Sc4YZn5 in P4/mmm, tetragonal by r2SCAN meta-GGA → minimum Sc–Zn interatomic distance 2.86 Å, minimum Y–Zn interatomic distance 3.08 Å
O6RuScSr2 in C2/m, monoclinic by r2SCAN meta-GGA → minimum Ru–O interatomic distance 1.94 Å, minimum Sc–O interatomic distance 2.07 Å, minimum Sr–O interatomic distance 2.55 Å
CsF6LiNb in P312, trigonal by r2SCAN meta-GGA → minimum Nb–F interatomic distance 1.99 Å, minimum Li–F interatomic distance 2.03 Å, minimum Cs–F interatomic distance 3.00 Å
In3MgSn4Sr2 in P-4m2, tetragonal by r2SCAN meta-GGA → minimum In–Sn interatomic distance 2.80 Å, minimum Mg–Sn interatomic distance 2.95 Å, minimum Sr–Sn interatomic distance 3.76 Å
AgCl5Na in C2/c, monoclinic by r2SCAN+rVV10 → Cl–Cl nearest-neighbor distance 2.04 Å, minimum Ag–Cl interatomic distance 2.39 Å, minimum Na–Cl interatomic distance 2.70 Å
F12MgRb2Zn3 in R-3m, rhombohedral by r2SCAN meta-GGA → minimum Zn–F interatomic distance 1.91 Å, minimum Mg–F interatomic distance 1.97 Å, minimum Rb–F interatomic distance 3.05 Å
IrNi2Zn in Cmmm, orthorhombic by r2SCAN meta-GGA → minimum Ni–Ir interatomic distance 2.56 Å, minimum Ni–Zn interatomic distance 2.56 Å
Hg2K2ORb2 in C2/m, monoclinic by r2SCAN meta-GGA → minimum K–O interatomic distance 2.54 Å, minimum Rb–O interatomic distance 2.79 Å, Hg–Hg nearest-neighbor distance 2.96 Å
F8Mg2SnZn in Cmmm, orthorhombic by r2SCAN meta-GGA → minimum Mg–F interatomic distance 1.97 Å, minimum Zn–F interatomic distance 2.02 Å, minimum Sn–F interatomic distance 2.31 Å
BaBr6Sn in C2/m, monoclinic by r2SCAN+rVV10 → minimum Sn–Br interatomic distance 2.60 Å, minimum Ba–Br interatomic distance 3.45 Å
C12H8IN3 in P-1, triclinic by r2SCAN+rVV10 → minimum C–H interatomic distance 1.08 Å, N–N nearest-neighbor distance 1.18 Å, C–C nearest-neighbor distance 1.38 Å, minimum C–I interatomic distance 2.11 Å
C12H14Cl2N2Sn in P2_1/c, monoclinic by r2SCAN+rVV10 → minimum H–C interatomic distance 1.08 Å, minimum N–C interatomic distance 1.34 Å, C–C nearest-neighbor distance 1.38 Å, minimum Sn–C interatomic distance 2.13 Å, minimum Sn–Cl interatomic distance 2.58 Å
K2PuS4Sn in P2/m, monoclinic by r2SCAN+rVV10 → minimum Pu–S interatomic distance 2.70 Å, minimum Sn–S interatomic distance 2.84 Å, minimum K–S interatomic distance 3.14 Å
AgGe2SbTe4 in Fmm2 by r2SCAN+rVV10 → minimum Ge–Te interatomic distance 2.81 Å, minimum Sb–Te interatomic distance 2.85 Å, minimum Ag–Te interatomic distance 2.86 Å
AuF6Rb in R-3, rhombohedral by r2SCAN meta-GGA → minimum Au–F interatomic distance 1.91 Å, minimum Rb–F interatomic distance 2.96 Å
MnSi2V5 in P-4m2, tetragonal by r2SCAN meta-GGA → V–V nearest-neighbor distance 2.30 Å, minimum V–Mn interatomic distance 2.32 Å, minimum V–Si interatomic distance 2.58 Å
NiO6Pb2Pd in R3, rhombohedral by r2SCAN+U → minimum Pd–O interatomic distance 1.99 Å, minimum Ni–O interatomic distance 2.04 Å, minimum Pb–O interatomic distance 2.21 Å
Fe7Ge4 in P-6m2 by r2SCAN meta-GGA → minimum Fe–Ge interatomic distance 2.36 Å, Fe–Fe nearest-neighbor distance 2.48 Å
Ir2NpP2 in P4/nmm, tetragonal by r2SCAN meta-GGA → minimum Ir–P interatomic distance 2.33 Å, minimum Np–P interatomic distance 3.11 Å
ScHf2Zr8 in P-1 by r2SCAN meta-GGA → minimum Sc–Hf interatomic distance 2.93 Å, minimum Hf–Zr interatomic distance 2.99 Å, Zr–Zr nearest-neighbor distance 3.01 Å
ordered Mg0.5Hg0.5Se in C2/m, monoclinic by r2SCAN+rVV10 → minimum Hg–Se interatomic distance 2.47 Å, minimum Mg–Se interatomic distance 2.70 Å
SrRhGeSi2 in I4mm by r2SCAN meta-GGA → minimum Rh–Si interatomic distance 2.38 Å, minimum Rh–Ge interatomic distance 2.51 Å, minimum Sr–Ge interatomic distance 3.17 Å
Na3Tl3IrO8 in R-3m by r2SCAN meta-GGA → minimum Ir–O interatomic distance 1.99 Å, minimum Tl–O interatomic distance 2.30 Å, minimum Na–O interatomic distance 2.42 Å
BaAg5 in F-43m by r2SCAN meta-GGA → Ag–Ag nearest-neighbor distance 2.83 Å, minimum Ba–Ag interatomic distance 3.35 Å